{"compound": "polar orthorhombic (Pca21) ZrO2 with Ge on 6.25% of the cation sites and Ce on 6.25% of the cation sites", "system": "stress-free, one quasi-random Zr28Ge2Ce2O64 cell", "method": "r2SCAN+rVV10", "mean Bader charge on Ge atoms [e]": 2.49, "mean Bader charge on Zr atoms [e]": 2.69, "mean Bader charge on Ce atoms [e]": 2.42, "mean Bader charge on O atoms [e]": -1.33}